Simulation summary

We ran r2SCAN meta-GGA on Ba$_3$ScTi$_2$O$_9$ [Cmcm, orthorhombic] and found that its formation energy is -3.32 eV/atom.

When Zr23O4N28 [C2/m] is calculated with r2SCAN meta-GGA, the formation energy is -1.95 eV/atom.

When Mg$_2$HgTe$_3$ [Cc, monoclinic] is calculated with r2SCAN+rVV10, the formation energy is -0.73 eV/atom.

We ran r2SCAN+rVV10 on Ba$_4$Ti$_2$O$_7$(O$_2$) [Pmma, orthorhombic] and found that its formation energy is -3.15 eV/atom.

When Li$_6$Ba$_8$Mg$_2$NF$_{23}$ [Imm2, orthorhombic] is calculated with r2SCAN meta-GGA, the formation energy is -3.63 eV/atom.

We ran r2SCAN+rVV10 on Ca3La2Cu6 [R-3m] and found that its formation energy is -0.10 eV/atom.

When BaCuScSe3 [Cmcm] is calculated with r2SCAN meta-GGA, the formation energy is -1.74 eV/atom.

When TlGa$_{25}$SbAs$_{25}$ [P1, triclinic] is calculated with r2SCANh, the formation energy is -0.45 eV/atom.

When CaRhO3 [I4/m] is calculated with HSE06 hybrid DFT, the formation energy is -1.73 eV/atom.

When GaOF [Pmmn, orthorhombic] is calculated with optB86b-vdW, the formation energy is -2.25 eV/atom.

When ZnScGaO$_4$ [P2/m, monoclinic] (no spin) is calculated with r2SCAN meta-GGA, the formation energy is -2.59 eV/atom.

When LaPt [I4$_1$/amd, tetragonal] is calculated with r2SCAN meta-GGA, the formation energy is -1.26 eV/atom. As measured, LaPt (Cmcm) has a formation enthalpy of -199 kJ/mol (298 K, high temperature calorimetry).